| compound | space group | system | theory | remark | workfunction [eV] |
|---|---|---|---|---|---|
| Ru2Cr(100) surface | C2/m, no. 12 | 18.5 Å thick | LDA | - | 4.79 |
| PdRb2H2(100) surface | I4/mmm, no. 139 | 10.6 Å thick | GGA-PBEsol | doubtful | 2.39 |